Calculated properties

Within r²SCAN, yttrium on the gallium sublattice at a threading edge dislocation with b = 1/3⟨11-20⟩ in GaN [P63mc] (Burgers vector 1/3⟨11-20⟩, line along [0001], glide plane (1-100), core structure: 5/7 ring, one defect per 10.4 Å of line) (remark: not checked against measurements) is found to have an ε(0/-1) − E_VBM,bulk at the core of 1.60 eV.
Ga replacing As at the Ga-core 60-degree full dislocation in GaAs [F-43m] (Burgers vector 1/2⟨110⟩, line along ⟨110⟩, glide plane (111), core structure: glide set, with a 5/7 ring and a single period, one defect per 16.0 Å of line) was studied in r²SCAN (remark: not checked against measurements), where its bulk defect level (+1/0) above E_v equals 0.05 eV, its bulk defect level (0/-1) above E_v equals 0.21 eV and its bulk defect level (-1/-2) above E_v equals 0.52 eV.
Within r²SCAN, S on C's site at the perfect screw dislocation in SiC [F-43m] (Burgers vector 1/2⟨110⟩, line along ⟨110⟩, core structure: glide set, reconstructed with a double period, one defect per 12.3 Å of line) (remark: not checked against measurements) is found to have an ε(+2/+1) − E_VBM,bulk at the core of 0.90 eV and an ε(+1/0) − E_VBM,bulk at the core of 1.54 eV.
Li_Zn at the S core of the 30° Shockley partial dislocation in ZnS [F-43m] (Burgers vector 1/6⟨112⟩, line along ⟨110⟩, glide plane (111), core structure: glide set, unreconstructed, one defect per 15.2 Å of line) was studied in HSE06 on r²SCAN geometries (remark: not checked against measurements; includes the potential of a charged line, which depends on the cell), where its ε(+1/-1) − E_VBM,bulk at the core equals 1.87 eV.
Within r²SCAN, C_In at the P core of the 90° Shockley partial dislocation in InP [F-43m] (Burgers vector 1/6⟨112⟩, line along ⟨110⟩, glide plane (111), core structure: glide set, with the double-period reconstruction, one defect per 16.7 Å of line) (remark: not checked against measurements) is found to have a bulk defect level (+1/0) above E_v of 0.73 eV.
Li_i at the core of the mixed threading dislocation with b = 1/3⟨11-23⟩ in AlN [P63mc] (1/3⟨11-23⟩(1-100) slip system, dislocation line along [0001], lowest-energy core configuration found, 1 defect per 10.0 Å of dislocation length) was studied in r²SCAN (remark: not checked against measurements), where its ε(+1/0) − E_VBM,bulk at the core equals 1.89 eV and its ε(0/-1) − E_VBM,bulk at the core equals 2.39 eV.
As_Al at the Al core of the 90° Shockley partial dislocation in AlAs [F-43m] (Burgers vector 1/6⟨112⟩, line along ⟨110⟩, glide plane (111), core structure: glide set, with the double-period reconstruction, one defect per 16.1 Å of line) was studied in HSE06 on r²SCAN geometries (remark: not checked against measurements; includes the potential of a charged line, which depends on the cell), where its ε(+2/+1) − E_VBM,bulk at the core equals 1.21 eV and its ε(+1/0) − E_VBM,bulk at the core equals 1.52 eV.
Within r²SCAN, undissociated screw dislocation with interstitial H at its core, in ZnTe [F-43m] (b = 1/2⟨110⟩, ξ ∥ ⟨110⟩, lowest-energy core among those found, 17.3 Å of line per defect) (remark: not checked against measurements) is found to have an ε(+1/-1) − E_VBM,bulk at the core of 0.51 eV and a bulk defect level (+1/-1) above E_v of 0.82 eV.
O_Sb at the Al core of the 90° Shockley partial dislocation in AlSb [F-43m] (Burgers vector 1/6⟨112⟩, line along ⟨110⟩, glide plane (111), core structure: glide set, with the double-period reconstruction, one defect per 17.5 Å of line) was studied in HSE06 on r²SCAN geometries (remark: not checked against measurements; includes the potential of a charged line, which depends on the cell), where its ε(+1/-1) − E_VBM,bulk at the core equals 0.93 eV.